Calculated properties

When Ag2ZrAl (Fm-3m) is calculated with r2SCAN, the density is 7.72 g/cm^3, the energy relative to competing phases is 111 meV atom⁻¹, the atomisation energy per atom is 3.92 eV atom⁻¹ and the D(EF) is 0.33 per eV per atom.
We ran r²SCAN+rVV10 on Hg2Ge2As3P (C2, no. 5) and found that its density is 6.86 g/cm^3, its energy relative to competing phases is 44 meV atom⁻¹, its atomisation energy per atom is 2.78 eV atom⁻¹ and its D(EF) is 0.00 per eV per atom.
When RbZnAuS2 (Cmme, no. 67) is calculated with r2SCAN, the bulk modulus is 26 GPa.
We ran AMSET (on r²SCAN's bands) on BaAl2Se4 (Cccm, no. 66) and found that its electron mobility in the photodiode is 24.4 cm² V⁻¹ s⁻¹ and its photodiode hole mobility μh is 8.4 cm² V⁻¹ s⁻¹.
When Ba2Ir5B4 (Fmmm, no. 69) is calculated with PBEsol, the ωln is 25.1 meV, the defect-free London length λL is 75 nm, the superconducting coherence length in the clean limit is 128 nm, the relative spread of the superconducting gap Δk across the Fermi surface is 85 % and the product λ⟨ω²⟩ of EPC constant and mean square phonon frequency is 873 meV².
When MgMn4O8 (P-1, no. 2) is calculated with r²SCAN+U, the bulk modulus is 108 GPa.
When the (001) surface plane of Co3Ni13 (Amm2, no. 38) is calculated with r²SCAN+rVV10, the E_surf is 2.57 J/m².
We ran Boltzmann equation in r²SCAN on GaNbO4 (C2/m, no. 12) and found that its wave-like tunneling fraction of the lattice thermal conductivity at room temperature from the Boltzmann transport equation with r2SCAN is 5.82 %, its ratio of maximum to minimum directional lattice thermal conductivity at room temperature from the Boltzmann transport equation with the r2SCAN functional is 1.45, its lattice thermal conductivity along the least conductive direction at room temperature (r2SCAN) is 7.60 W/(m K), its average phonon linewidth-to-frequency ratio at room temperature from the Boltzmann transport equation with r2SCAN is 2.35 % and its average lattice thermal conductivity at room temperature from the Boltzmann transport equation with r2SCAN is 9.23 W/(m K).
We ran r2SCAN on NaMg9Al3 (C2/m) and found that its density is 1.86 g/cm^3, its energy relative to competing phases is 43 meV atom⁻¹, its atomisation energy per atom is 2.07 eV atom⁻¹ and its D(EF) is 0.36 per eV per atom.
When the (31-1) surface plane of Ca2InRuO6 (C2/m, no. 12) is calculated with r2SCAN, the ionization energy is 5.74 eV.
We ran r²SCAN+rVV10 on Sr3In2 (I4/mmm, no. 139) and found that its cell volume per atom is 37.1 A^3/atom.
We ran r²SCAN+rVV10 on the (10-10) surface plane of Ca(OH)I (P63mc, no. 186) and found that its ionization energy is 5.88 eV.
We ran Boltzmann equation in the hybrid HSE06 on In2VO5 (Pna21, no. 33) and found that its proportion of lattice thermal conductivity due to interband phonon tunnelling at room temperature (Boltzmann transport, HSE06) is 15.56 % and its average phonon linewidth as a percentage of frequency at room temperature from a BTE calculation at the HSE06 level is 3.37 %.
We ran strained cells' levels (r²SCAN, without spin-orbit coupling) on Ca3Al2P4 (C2/c, no. 15) and found that its deformation potential E_def of the valence band is 2.7 eV.
We ran Boltzmann equation in r²SCAN+rVV10 on CaMgSn2As4 (I-4, no. 82) and found that its wave-like tunneling fraction of the lattice thermal conductivity at room temperature from the Boltzmann transport equation with r2SCAN is 7.49 %, its ratio of maximum to minimum directional lattice thermal conductivity at room temperature from the Boltzmann transport equation with the r2SCAN functional is 1.31, its 300 K lattice thermal conductivity (LTC) in the lowest-κ direction from r2SCAN Boltzmann transport calculations is 1.42 W/(m K), its average phonon linewidth-to-frequency ratio at room temperature from the Boltzmann transport equation with r2SCAN is 2.83 % and its average lattice thermal conductivity at room temperature (r2SCAN+rVV10) is 1.71 W/(m K).
When Ag2CdSnTe2Se2 (P1, no. 1) is calculated with r²SCAN+rVV10, the rigidity modulus is 12 GPa and the Young's modulus E is 34 GPa.